First-principles data

r2SCAN predicts that VPd6Ag5 in Cmmm has a d<sub>NN</sub>(V–Pd) of 2.70 angstrom and a d<sub>NN</sub>(Pd–Ag) of 2.73 angstrom.
r2SCAN gives Sr2Cu4Ge3Sb in P-4m2 a compression modulus of 76 GPa.